Crystal & Symmetry & Theory & Remark & ΔH$_{mix}$ relative to TaGe (I41md) and TaP (I41md) [meV atom⁻¹] \\
\hline
Ta$_{2}$GeP & No. 7 & HSE06 & doubtful: the cell and its end members may not have kept one structure & 16.89 \\